Computed values

α-Al2O3 (R-3c), Ge on Al's site next to interstitial H, charge -1, C3 symmetry, local vibrational mode: the 2nd highest of 2, a bend or wag of H across its bonds to Ge and Al, 2-fold degenerate / r²SCAN / proportion of the vibrational mode's kinetic energy localised on the hydrogen of the defect 0.93
4H-silicon carbide (P63mc, #186), (V_C–B_Si) defect complex, 4H polytype, charge -1, C1 symmetry, local vibrational mode: the highest of 2, mostly of atoms other than the defect's B, in a phonon gap / r²SCAN / kinetic energy distribution (KED) fraction for one carbon atom 1.63 Å from the defect's boron 0.31 / kinetic energy distribution (KED) fraction for one carbon atom in the vicinity of the defect 0.13 / kinetic energy distribution (KED) fraction for one carbon atom 1.65 Å from the defect's boron 0.10 / kinetic energy distribution (KED) fraction for one carbon atom 1.64 Å from the defect's boron 0.06 / proportion of the vibrational mode's kinetic energy localised on the boron of the defect 0.03